With SOGGA, we obtain for BaVNiAs2 [I-4m2] (spins up-up-down) a magnetic moment per atom of 0.07 μB per atom.
Calculations on GeBi2Sb2Te7 [P-3m1] (-2.25% uniaxial strain along [11-20]) with rev-vdW-DF2 yield a V/N of 32.2 Å^3/atom.
Calculations on WGaI$_6$ (tungsten gallium iodide) [F$\bar{4}$3m] with DFT-r2SCAN yield a density of states within about 0.2 eV of the Fermi energy of 0.929 states/eV per atom.
Calculations on MgPb2ZnSe4 [I-4] with DFT-HSE06 yield a heat of formation of -0.73 eV per atom.